First-principles data

## amorphous SiO2 with 4.1 Si-CH3 per nm², etch step (*O)3Si(CH3) + HF(g) → (*O)3SiF + CH4(g) (HF replacing CH3), at a site where one Si atom starts bonded to O at 1.62, O at 1.64, O at 1.67, C at 1.85 Å, 1.45 nm² cell
transition-state theory on rev-vdW-DF2//r²SCAN+rVV10 results
remark: r2SCAN+rVV10 missed its lab check on barriers; may include the release of crowding strain; one patch of a glass that a learned potential made; one site of one small amorphous model
log10 of the rate of crossing the barrier in s⁻¹ (from the gas at 1 Torr, per free site, 25 °C): -20.2
log10 of the rate of crossing the barrier in s⁻¹ (from the gas at 1 Torr, per free site, 250 °C): -10.6
log10 of the rate of crossing the barrier in s⁻¹ (from the gas at 1 Torr, per free site, 600 °C): -5.4
log10 of the rate constant of crossing the barrier in s⁻¹ (from the adsorbed state, 25 °C): -16.9
log10 of the rate constant of crossing the barrier in s⁻¹ (from the adsorbed state, 250 °C): -4.7
log10 of the rate constant of crossing the barrier in s⁻¹ (from the adsorbed state, 600 °C): 1.8

## wurtzite aluminium nitride, phosphorus replacing nitrogen, charge +3, spin 1/2, about C1 symmetry, nucleus: Al with 4 N at 1.87 to 2.01 Å, 3.06 Å from the atom with the most spin
DD-PBE0 on HSE06 geometries results
remark: a lower, rearranged state exists
quadrupole coupling eQVzz/h of ²⁷Al: 10.8 MHz
net spin on the atom (in its Voronoi cell): 0.007 electrons